r²SCAN predicts that dissolved Ge in HfN (space group Fm-3m) (rich limits set by the pure elements or spontaneous vacancies, ignoring other compounds) (remark: not checked against measurements) has an equilibrium interstitial diffusion activation energy Q in the Hf-rich limit, measured from its lowest-energy site of 8.95 eV and an equilibrium interstitial diffusion activation energy Q in the N-rich limit, measured from its lowest-energy site of 8.07 eV.
GGA-PBEsol gives zirconium interfacial diffusion at the coincidence-lattice interface of Cu(111) against Ti(0001) (4:3 interface supercell, azimuthal rotation 30°, misfit strain of -0.6% and -0.6% taken up by Ti) (remark: the same calculation in r2SCAN missed its lab check; an idealized interface; may depend on the cell's width) a Q along [-101] (formation + migration) of 1.21 eV, a Q along [1-21] (formation + migration) of 1.21 eV, a change in diffusion activation energy from bulk to boundary (direction of lowest activation energy) of -0.46 eV and a lowest grain-boundary diffusion activation energy relative to bulk, including the segregation energy of -0.61 eV.
r²SCAN+rVV10 gives a surface Zn atom (bonded to 3 O, and to O of the adsorbate; 1.3 Å below the adsorbate-free surface's top heavy atom; one of 2 alike) beside the adsorbed product of the step OH* + H2O2 → OOH* + H2O on hydroxylated (0001) surface of wurtzite ZnO with 5.6 bridging OH groups per nm² (coverage 0.92 × 10¹⁴ cm⁻²) (remark: the slab has an unscreened polarization field; the product may have lower forms) a minimum bond distance r_min(Zn–O) of 1.96 angstrom, a length of the longest zinc–oxygen bond of 1.97 angstrom and a Zn–O(ads) bond length of 2.05 angstrom.
HSE06 on r²SCAN geometries gives a Zn atom (bonded to 4 O; 3.80 Å from the defect) at interstitial H (charge +1; as a hydroxyl; nearest metals Zn at 2.4 Å, Zn at 2.6 Å, Zn at 3.1 Å, Ga at 3.1 Å and Zn at 3.1 Å) in amorphous ternary oxide containing gallium and zinc in a mole ratio of 1 to 5 (remark: such values missed their lab check; a learned potential made the glass) a ⁶⁷Zn NMR quadrupolar coupling parameter C_Q of 16.7 MHz.
ωB97M-V//ωB97X-D3(BJ) predicts that the gas-phase dissociation MnCp(CO)(N2)⁻ → Mn(CO)(N2) + Cp⁻ (remark: not checked against measurements; spin-contaminated) has a dissociation energy at 0 K of 2.58 eV.
r²SCAN+rVV10 gives the reaction (O)2Ti(OiPr)2* + H2O → (O)2Ti(OH)(OiPr)* + iPrOH (co-reactant's ligand exchange; following O-H* + Ti(OiPr)4 → O-Ti(OiPr)3* + iPrOH and then O-H* + O-Ti(OiPr)3* → (O)2Ti(OiPr)2* + iPrOH; the grafted Ti is bonded to two O of the surface) on hydroxylated anatase-phase TiO2 (001), terminal OH site density 4.7 per nm² (1.28 nm² surface cell) a product-state bond length of the newly formed Ti–O bond of 1.83 angstrom and a product-state bond length of the newly formed H–O bond of 0.97 angstrom.
B3LYP-D4/C-PCM predicts that the first transition state in the aqueous cleavage of the Si-Cl bond of Si(SiH3)3-Cl (a cluster model of silicon after a halogen's etch) by HF (4 further explicit waters, etchant at 1 mol/L, associative path; at this point: Si-F forms and H transfer) has a Si–Cl_LG distance (LG: leaving group) of 2.214 angstrom, a magnitude of the imaginary frequency ν‡ of 151 cm-1, an interatomic distance r(Si-F) for the developing bond of 2.421 angstrom and an angle of the bond being formed to the leaving-group bond of 177 deg.
r²SCAN+rVV10 gives the reaction Zr-O-H* + SiH3(NiPr2) → Zr-O-SiH3* + HNiPr2 (next cycle's ligand exchange; following O-H* + ZrCl4 → O-ZrCl3* + HCl and then O-ZrCl3* + H2O → O-ZrCl2(OH)* + HCl and then O-ZrCl2(OH)* + H2O → O-ZrCl(OH)2* + HCl and then O-ZrCl(OH)2* + H2O → O-Zr(OH)3* + HCl; the grafted Zr is bonded to one O and one OH of the surface) on α-cristobalite SiO2(101) with 4.9 single silanols per nm² (1.63 nm² cell) (remark: this method missed its lab check on barriers; a higher saddle may lie on the way) an Ea from an intermediate of 0.34 eV and a TS energy relative to isolated reactants of -0.94 eV.
B3LYP-D4/C-PCM with 12 explicit outer waters gives aqueous [Cr(C2H3O2)2(H2O)4]⁺ (octahedral, quartet, ligand bound by 2 carboxyl O; ligand, in any protonation state: acetate) an avg. d(Cr–O_carboxyl) of 1.977 angstrom, an average chromium–water bond length of 2.005 angstrom, a number of solute–outer water hydrogen bonds with the solute as donor of 6 and a number of H-bonds accepted from outer-shell waters of 5.
HSE06 at r²SCAN's lattice predicts that a nearest-neighbor Sc_Si–Si_C pair in 4H-SiC (4H polytype, charge +3, Cs symmetry, local vibrational mode: the 2nd highest of 3, mostly of atoms other than the defect's Si, in a phonon gap) (remark: its lab check passed, but had no case like this) has a harmonic wavenumber of 702 cm-1.
LAK ΔSCF on r²SCAN geometries predicts that an In atom (neighbours O at 2.07, 2.14, 2.17, 2.22 and 2.34 Å; H at 1.82 Å; nearest metal In at 3.17 Å; 1.82 Å from the defect) at interstitial H (charge -1; as H on metal; nearest metals In at 1.8 Å, In at 1.9 Å, Zn at 2.2 Å, Zn at 3.5 Å and In at 3.5 Å) in amorphous ternary oxide containing indium and zinc in a mole ratio of 5 to 1 (remark: not checked against measurements; a learned potential made the glass; usually not the lowest form at this charge; without the cell's charged background, about 0.2 eV higher per unit of positive charge) has an In 3d chemical shift in binding energy, referenced to the average of all In sites in the defect-free film of -0.44 eV.
ωB97X-D3(BJ) gives the gas-phase formation of CH3Si(CH3)2PH2 and HCl from SiCl(CH3)3 and PH3 by protonolysis a R_Si–Cl (reacting bond in reactant 1) of 2.08 angstrom, a Mayer bond order in reactant 1 of the Si–Cl bond involved in the reaction of 1.09, an atomic charge of Si in the first reactant from Hirshfeld population analysis of 0.39 e, an internuclear distance of the reacting H–P bond in the second reactant of 1.42 angstrom and a Mayer's bond order for the reacting hydrogen-phosphorus bond in the second-listed reactant of 0.98.
r²SCAN+rVV10//rev-vdW-DF2 gives solid Mg(C9H15BN)2 (C9H15BN has SMILES CC1=CB(N(C)C)C=C(C)[CH-]1) (P21/c phase, molecular solid, 2 formula units in each primitive cell) (remark: the same calculation in rev-vdW-DF2 missed its lab check on differences between like compounds; melting and decomposition are ignored; a very soft mode may overstate the entropy and pressure) a vapour pressure at 25 °C expressed as log₁₀(p/Pa) of -4.7, a vapour pressure at 100 °C expressed as log₁₀(p/Pa) of -0.1, a vapour pressure at 150 °C expressed as log₁₀(p/Pa) of 2.0, a vapour pressure at 200 °C expressed as log₁₀(p/Pa) of 3.7 and a subl. temp. (VP = 1 mmHg) of 426 K.
HSE predicts that fluorine interstitial near the heterointerface of an amorphous Al2O3 film on amorphous InGaZnO4 (0.2 Å deep in the amorphous Al2O3 measured from interface #1, number of Al bonds 2 for charge +1 e and 3 for charge -1 e) (remark: one site in one model; a metastable level; the glass itself may hold the carrier; includes a wider rearrangement of the stack; this method missed its lab check) has a Fermi level above the amorphous InGaZnO4 VBM at which charge states 0 and -1 have equal formation energy of 0.79 eV, an EC − Et (0/-1, a-InGaZnO4) of 1.83 eV, a Fermi level above the amorphous Al2O3 VBM at which charge states 0 and -1 have equal formation energy of 0.41 eV and an EC − Et (0/-1, a-Al2O3) of 5.03 eV.
HSE predicts that an Au_Si center in zinc-blende SiGe (an ordered alloy, charge +1, spin 1, about C1 symmetry, nucleus: Ge with 3 Si at 2.38 to 2.42 Å and 1 Au at 2.50 Å, 2.5 Å from the atom with the most spin) (remark: the ground state is unsure; the isotropic part lacks core polarization) has a ⁷³Ge Fermi contact hyperfine interaction of -11.9 MHz and a ⁷³Ge axial hyperfine parameter b (defined by A∥ = a + 2b) of -5.18 MHz.
transition-state theory on RPBE//r²SCAN+rVV10 predicts that the etch step *CoF + *F → CoF2(g) (the Co is an adatom, and takes F from the terrace) on Co(0001) with a terrace F density of 1.2 per nm² (0.84 nm² surface cell) (remark: not checked against measurements; the products lie above the transition state) has a log10 of the first-order rate constant for the step from the initial state, in s⁻¹, at 25 °C of 6.3, a log10 of the first-order rate constant for the step from the initial state, in s⁻¹, at 250 °C of 9.1 and a log10 of the first-order rate constant for the step from the initial state, in s⁻¹, at 600 °C of 10.7.
HSE gives a Ga dangling bond (backed by three N) after F addition, near the interface of Si3N4 on the polar faces of GaN (0.6 Å from the Si3N4/Ga-face GaN(0001) interface (interface 1), on the GaN side) (remark: one site in one model; the passivant also bonds to other atoms) a total spin moment in charge state 0 of 0.00 μ_B, a distance from the F atom to its nearest bonded neighbor, Si, in the 0 charge state of 1.829 angstrom and a q_IAO(F), charge state 0 of -0.48 e.
DFT-LDA predicts that SnSSe(S-Sn-Se)/PtSe2 in AbC BcA stacking, SnSSe on top and its atoms listed from the bottom (site order bottom to top, uppercase = anion, coherently strained layers) (remark: not checked against measurements) has a VBM relative to the vacuum level above of -5.515 eV and a vacuum-aligned CBM (top-side vacuum reference) of -5.285 eV.
HSE06 on r²SCAN geometries predicts that a Ga atom (bonded to 4 O at 1.81 to 1.93 Å) in a-In–Ga–Zn–O with cation ratio In:Ga:Zn = 1:4:1 (pristine structure from quench run 5) (remark: such values missed their lab check; a learned potential made the glass) has a nuclear quadrupole coupling constant C_Q of ⁷¹Ga of -13.4 MHz.
r²SCAN+rVV10 predicts that an M-phase (P21/c) Hf0.5Zr0.5O2 (-111) film with 6 layers of metal ions and vacuum on both sides (Hf and Zr alternating plane by plane, bare surfaces, 2 In on Hf sites and 1 O vacancy per 44 Å² lateral cell, dopants in the middle layers) (remark: not checked against measurements; the k-mesh can miss a band edge) has an ionization energy (IE) on the side with the higher vacuum energy of 6.87 eV, an ionization potential (IP) at the face with the lower vacuum level of 6.75 eV, an EEA on the high-vacuum-level side of the film of 3.62 eV, an EEA on the low-vacuum-level side of the slab of 3.51 eV and a calculated bandgap energy (counting any surface states) of 3.25 eV.
HISS gives In on Ga's site next to interstitial N in wurtzite GaN (space group P63mc) (net spin 2 μB at charge +1 and 1 μB at charge 0, in a metastable form at charge 0) (remark: the pair isn't bound at some charges; this method missed its lab check) an ε(+1/0) − Ev of 2.42 eV and an Ec − ε(+1/0) of 1.63 eV.
PBE0-D3(BJ)/SMD//B3LYP-D4 predicts that the scission of the Si-N bond of SiF3-NHSiH3 (a Si3N4 model cluster) by NH2O⁻ in aqueous solution (3 added explicit waters, c(etchant) = 1 mol/L, along the associative path) (remark: this method missed its lab check) has a Gibbs free energy change ΔG on going from the separated reactants to the second TS (Si–O bond formation) at 25 °C of -11.1 kJ/mol.
G0W0@ωB97X-D3(BJ)//ωB97X-D3(BJ) gives gaseous TaHCl (name: chlorohydridotantalum) (remark: not checked against measurements; a ground state's spin is unsure) a binding energy of occupied level 7, counted from the highest, with levels of like energy grouped of 24.7 eV.
harmonic transition-state theory on rev-vdW-DF2 gives the reaction Ni(CO)* → Ni* + CO* on Ni-terminated δ-Ni2Si(100) (axes b < a < c) precovered with 5.7 CO per nm² (surface cell area 1.05 nm²) (remark: this method missed its lab check on clean surfaces' barriers; the surface itself rearranges; no saddle, and the path may rise further; may be too fast, as any rise to the separated fragments isn't counted) a log10 k_fwd (s⁻¹) at 200 °C of 2.9, a log10 k_fwd (s⁻¹) at 300 °C of 4.4 and a log10 k_fwd (s⁻¹) at 400 °C of 5.6.
r²SCAN ΔSCF on r²SCAN+rVV10 geometries predicts that a surface Ru atom (bonded to H, 6 Al and 4 Ru; level with the adsorbate-free surface's top heavy atom) beside intact adsorbed (2,4-dimethylpentadienyl)(ethylcyclopentadienyl)ruthenium on RuAl(110) (clean surface) (coverage 1.00 × 10¹⁴ cm⁻²) (remark: its lab check passed, but had no case like this; partly dissociated, with a bond stretched by over 18%; its calibration, in a metal, may not carry over) has a Ru 3d5/2 binding energy (referenced to the Fermi level, calibrated to one measured line) of 278.46 eV.
transition-state theory with Eckart tunneling on ωB97M-V//ωB97X-D3(BJ) gives the gas-phase oxidative addition RhCp(CO) + HF → RhHCpF(CO) (remark: this method missed its lab check on rates; may be far slower at low pressure) a log10 k_HPL at 100 °C (k in cm³/molecule/s) of -15.0, a log10 k_HPL at 200 °C (k in cm³/molecule/s) of -14.6, a log10 k_HPL at 300 °C (k in cm³/molecule/s) of -14.4 and a log10 k_HPL at 400 °C (k in cm³/molecule/s) of -14.2.
r²SCAN+rVV10 predicts that the ligand transfer F* + Hhfac → hfac* + HF, which hands hfac to the added Ga atom (originally bonded to 6 F) on GaF3 (01-12) with one GaF3 unit added (2.01 nm² surface cell) (remark: a surface atom is also pulled from its site) has a length of the O–Ga bond formed in the reaction, in the product geometry of 1.90 angstrom.
HSE gives interstitial O near the interface of SiO2 with the ±c faces of 4H-SiC (2.2 Å into the 4H-SiC from interface 2, the C face, (000-1), of 4H-SiC against SiO2, bonded to 3 Si at charge +2, bonded to 1 C + 2 Si at charge -2) (remark: one site in one model; involves a charge that breaks a bond of the interface's own; this method missed its lab check) a C-13 Fermi contact hyperfine constant A_iso of the most spin-polarized atom, charge state -1 of 69.7 MHz.
TASK gives N_O near the Al2O3/Al0.25Ga0.75N(0001) interface (1.0 Å from interface 1 into the amorphous Al2O3 layer, Ga-polar Al0.25Ga0.75N(0001) in contact with a-Al2O3, site with 2 Al, 1 Ga nearest neighbours) (remark: one site in one model; the glass itself may hold the carrier; a nearby site is lower; a lower state of another sort isn't counted; includes a wider rearrangement of the stack; not converged with the cell's size; the same calculation in HSE06 missed its lab check) an ε(+3/+2) − E_VBM, Al0.25Ga0.75N of 0.34 eV.
RPBE//r²SCAN+rVV10 gives the reaction Cu* + CF3COOH(g) → Cu(CF3COO)* + H* (on O) at a top Cu atom (originally bonded to 1 O) on Cu2O(111) at zero adsorbate coverage (1.24 nm² surface cell) (remark: not checked against measurements) a ligand-uptake reaction energy of -0.87 eV.
HSE06 at r²SCAN's lattice predicts that a nearest-neighbor Si_Hf–Ta_Hf pair in HfZrO4 (space group No. 7) (polar orthorhombic phase, Hf and Zr in alternate (001) planes, charge +1, C1 symmetry, local vibrational mode: the 2nd highest of 3, mostly of atoms other than the defect's Si) (remark: its lab check passed, but had no case like this) has a harmonic wavenumber of 890 cm-1.
HSE06 on r²SCAN geometries predicts that a hydroxyl's O at interstitial H (charge +1) in a-In–Ga–Zn–O with cation ratio In:Ga:Zn = 1:1:2 (remark: such values missed their lab check; a learned potential made the glass; some sites include a lasting rearrangement of the glass) has an absolute value of C_Q(¹⁷O), averaged over 34 sites of 5.56 MHz, a lower end of the range of ¹⁷O C_Q magnitudes across 34 sites of 2.65 MHz, a largest absolute ¹⁷O quadrupole coupling constant C_Q among 34 sites of 7.83 MHz, a SD (1σ) of abs(C_Q) for ¹⁷O over 34 sites of 1.20 MHz and an absolute value of C_Q(¹⁷O), averaged over the 7 sites with 2 In + 1 Zn coordination of 5.36 MHz.